Simulation summary

Q: What does BEEF-vdW on rescaled rev-vdW-DF2 geometries give for Ga in place of one Si atom 4.5 Å below the Si-terminated IrSi(011) surface (axes b < a < c) (remark: the same calculation in rev-vdW-DF2 missed its lab check on pure metals)?
A: The E<sub>form</sub>(Ga_Si) with respect to GaH<sub>3</sub>(g) − 3/2 H<sub>2</sub>(g) and solid Si is -0.40 eV.

Task: estimate the r2SCAN+rVV10 on rescaled rev-vdW-DF2 geometries result for W substituting for one Co atom at a depth of 0.9 Å in Co/Si-terminated CoSi(100) (remark: the same calculation in rev-vdW-DF2 missed its lab check on pure metals; the slab may have a lower magnetic state; the clean slab may be magnetic).
Answer: W_Co defect formation energy (μ_W from solid W, μ_Co from ferromagnetic bulk Co) 1.47 eV

Q: What does rev-vdW-DF2 give for one iodine atom incorporated on the titanium sublattice of Ti<sub>5</sub>Si<sub>3</sub> at 3.8 Å below the Si/Ti-terminated (0001) face (remark: this method missed its lab check on pure metals)?
A: The energy to replace one titanium atom with iodine, referred to gaseous HI less half a molecule of H<sub>2</sub> and to solid titanium is 5.23 eV.

Task: estimate the r2SCAN+rVV10 on rescaled rev-vdW-DF2 geometries result for Ga in place of one Si atom 5.1 Å below the Si-terminated PtSi(011) surface (axes b < a < c) (remark: the same calculation in rev-vdW-DF2 missed its lab check on pure metals).
Answer: E<sub>form</sub>(Ga_Si) with respect to GaH<sub>3</sub>(g) − 3/2 H<sub>2</sub>(g) and solid Si -1.88 eV

Task: estimate the BEEF-vdW on rescaled rev-vdW-DF2 geometries result for O substituting for one Si atom at a depth of 5.0 Å in Si/Ti-terminated TiSi(210) (axes b < c < a) (remark: the same calculation in rev-vdW-DF2 missed its lab check on pure metals).
Answer: O-for-Si substitutional energy with μ(O) = E(H<sub>2</sub>O, gas) − E(H<sub>2</sub>, gas) and μ(Si) = E(solid Si) per atom 0.76 eV

Q: What does BEEF-vdW on rescaled rev-vdW-DF2 geometries give for antisite silicon on the nickel sublattice of NiSi at 1.6 Å depth from the Ni/Si-terminated (010) surface (cell edges b₀ < a₀ < c₀) (remark: the same calculation in rev-vdW-DF2 missed its lab check on pure metals; metastable, as a structure with a displaced host atom lies lower)?
A: The Si_Ni defect formation energy (μ_Si from solid Si, μ_Ni from ferromagnetic bulk Ni) is 1.81 eV and the segregation energy ΔE<sub>seg</sub> referenced to a like site 5.0 Å beneath the surface (negative values favour this site) is -0.67 eV.

Q: What does rev-vdW-DF2 give for W substituting for one Si atom at a depth of 2.1 Å in Sc-terminated ScSi(010) (axes c < a < b, W relaxes off the site) (remark: this method missed its lab check on pure metals; a host atom moved far off its site)?
A: The reaction energy ΔE for host + W(s) → W-substituted host + Si(s) is 3.24 eV.

Q: What does rev-vdW-DF2 give for the Si-terminated (021) surface of C49-TiSi<sub>2</sub> containing one N-on-Ti point defect at a depth of 1.3 Å (axes a < c < b, N relaxes off the site) (remark: this method missed its lab check on pure metals; the real surface would probably be partly covered by its own adatoms; a host atom moved far off its site)?
A: The E<sub>form</sub>(N_Ti) with respect to NH<sub>3</sub>(g) − 3/2 H<sub>2</sub>(g) and solid Ti is 2.45 eV and the segregation energy ΔE<sub>seg</sub> referenced to a like site 4.5 Å beneath the surface (negative values favour this site) is -1.24 eV.

Q: What does r2SCAN+rVV10 on rescaled rev-vdW-DF2 geometries give for substitutional F at a site 1.2 Å below the Cu(110) surface (optimized geometry has F off its nominal site) (remark: the same calculation in rev-vdW-DF2 missed its lab check on pure metals)?
A: The energy to replace one copper atom with fluorine, referred to gaseous HF less half a molecule of H<sub>2</sub> and to solid copper is 0.17 eV and the segregation energy ΔE<sub>seg</sub> referenced to a like site 3.7 Å beneath the surface (negative values favour this site) is -1.69 eV.

Q: What does RPBE on rescaled rev-vdW-DF2 geometries give for Zr_Si in NiSi<sub>2</sub>(111) (Si termination, depth 4.6 Å) (remark: the same calculation in rev-vdW-DF2 missed its lab check on pure metals)?
A: The reaction energy ΔE for host + Zr(s) → Zr-substituted host + Si(s) is 0.13 eV.

Q: What does BEEF-vdW on rescaled rev-vdW-DF2 geometries give for I_Al in NiAl(100) (Al termination, depth 2.9 Å) (remark: the same calculation in rev-vdW-DF2 missed its lab check on pure metals; the clean slab may be magnetic)?
A: The energy to replace one aluminum atom with iodine, referred to gaseous HI less half a molecule of H<sub>2</sub> and to solid aluminum is 4.50 eV.

Q: What does r2SCAN+rVV10 on rescaled rev-vdW-DF2 geometries give for C substituting for one Al atom in the outermost atomic layer of Al-terminated Al<sub>3</sub>Ta(110) (optimized geometry has C off its nominal site) (remark: the same calculation in rev-vdW-DF2 missed its lab check on pure metals)?
A: The substitutional defect formation energy (μ_C from gaseous CH<sub>4</sub> minus 2 H<sub>2</sub>, μ_Al from bulk solid Al) is 3.78 eV and the segregation energy ΔE<sub>seg</sub> referenced to a like site 5.3 Å beneath the surface (negative values favour this site) is -0.49 eV.

Task: estimate the BEEF-vdW on rescaled rev-vdW-DF2 geometries result for P in place of one Rh atom 4.3 Å below the Al/Rh-terminated RhAl(110) surface (remark: the same calculation in rev-vdW-DF2 missed its lab check on pure metals).
Answer: E<sub>form</sub>(P_Rh) with respect to PH<sub>3</sub>(g) − 3/2 H<sub>2</sub>(g) and solid Rh 3.36 eV

Task: estimate the r2SCAN+rVV10 on rescaled rev-vdW-DF2 geometries result for Al-terminated γ-TiAl(110) with one Al atom replaced by C at a depth of 5.5 Å (Miller indices refer to the four-atom cell, C relaxes away from the lattice site) (remark: the same calculation in rev-vdW-DF2 missed its lab check on pure metals; the slab may have a lower magnetic state).
Answer: substitutional defect formation energy (μ_C from gaseous CH<sub>4</sub> minus 2 H<sub>2</sub>, μ_Al from bulk solid Al) 3.44 eV

Q: What does BEEF-vdW on rescaled rev-vdW-DF2 geometries give for substitutional Si at a site 2.2 Å below the W(110) surface (remark: the same calculation in rev-vdW-DF2 missed its lab check on pure metals)?
A: The reaction energy ΔE for host + Si(s) → Si-substituted host + W(s) is 0.66 eV and the segregation energy ΔE<sub>seg</sub> referenced to a like site 4.4 Å beneath the surface (negative values favour this site) is 0.13 eV.

Q: What does BEEF-vdW on rescaled rev-vdW-DF2 geometries give for Hf_Si in NbSi<sub>2</sub>(10-12) (Si termination, depth 1.9 Å) (remark: the same calculation in rev-vdW-DF2 missed its lab check on pure metals)?
A: The reaction energy ΔE for host + Hf(s) → Hf-substituted host + Si(s) is 1.59 eV and the segregation energy ΔE<sub>seg</sub> referenced to a like site 4.1 Å beneath the surface (negative values favour this site) is 0.08 eV.

Task: estimate the BEEF-vdW on rescaled rev-vdW-DF2 geometries result for Ga in place of one Si atom 0.6 Å below the Ni-terminated δ-Ni2Si(100) surface (axes b < a < c) (remark: the same calculation in rev-vdW-DF2 missed its lab check on pure metals; the clean slab may be magnetic).
Answer: E<sub>form</sub>(Ga_Si) with respect to GaH<sub>3</sub>(g) − 3/2 H<sub>2</sub>(g) and solid Si -0.95 eV

Q: What does BEEF-vdW on rescaled rev-vdW-DF2 geometries give for substitutional Mg at a site 2.2 Å below the Rh(111) surface (remark: the same calculation in rev-vdW-DF2 missed its lab check on pure metals)?
A: The reaction energy ΔE for host + Mg(s) → Mg-substituted host + Rh(s) is -1.03 eV and the segregation energy ΔE<sub>seg</sub> referenced to a like site 4.3 Å beneath the surface (negative values favour this site) is -0.38 eV.

Task: estimate the BEEF-vdW on rescaled rev-vdW-DF2 geometries result for Mg substituting for one Al atom in the outermost atomic layer of Al-terminated Al<sub>3</sub>Ti(110) (remark: the same calculation in rev-vdW-DF2 missed its lab check on pure metals).
Answer: reaction energy ΔE for host + Mg(s) → Mg-substituted host + Al(s) 0.35 eV and segregation energy ΔE<sub>seg</sub> referenced to a like site 5.4 Å beneath the surface (negative values favour this site) -0.78 eV

Q: What does RPBE on rescaled rev-vdW-DF2 geometries give for C in place of one N atom 2.1 Å below the TiN(100) surface (remark: the same calculation in rev-vdW-DF2 missed its lab check on pure metals)?
A: The substitution energy (C taken from gaseous CH4 minus 2 H2, N returned to gaseous NH3 minus 3/2 H2) is 1.57 eV and the segregation energy ΔE<sub>seg</sub> referenced to a like site 4.3 Å beneath the surface (negative values favour this site) is -0.11 eV.

Task: estimate the rev-vdW-DF2 result for Ru in place of one Si atom in the top plane of the Si-terminated TaSi2(10-12) surface (Ru relaxes off the site) (remark: this method missed its lab check on pure metals).
Answer: reaction energy ΔE for host + Ru(s) → Ru-substituted host + Si(s) 1.89 eV and segregation energy ΔE<sub>seg</sub> referenced to a like site 4.2 Å beneath the surface (negative values favour this site) 0.23 eV

Task: estimate the rev-vdW-DF2 result for substitutional Cu at a lattice site 2.2 Å below the stepped Ir(211) surface (remark: this method missed its lab check on pure metals).
Answer: reaction energy ΔE for host + Cu(s) → Cu-substituted host + Ir(s) 0.12 eV and segregation energy ΔE<sub>seg</sub> referenced to a like site 4.6 Å beneath the surface (negative values favour this site) -0.47 eV

Q: What does r2SCAN+rVV10 on rescaled rev-vdW-DF2 geometries give for W in place of one Ru atom in the top plane of the stepped Ru(10-15) surface (remark: the same calculation in rev-vdW-DF2 missed its lab check on pure metals)?
A: The reaction energy ΔE for host + W(s) → W-substituted host + Ru(s) is 0.06 eV and the segregation energy ΔE<sub>seg</sub> referenced to a like site 3.9 Å beneath the surface (negative values favour this site) is 0.37 eV.

Q: What does rev-vdW-DF2 give for substitutional Sb at a site 4.6 Å below the Ta(110) surface (remark: this method missed its lab check on pure metals)?
A: The E<sub>form</sub>(Sb_Ta) with respect to SbH<sub>3</sub>(g) − 3/2 H<sub>2</sub>(g) and solid Ta is -1.65 eV.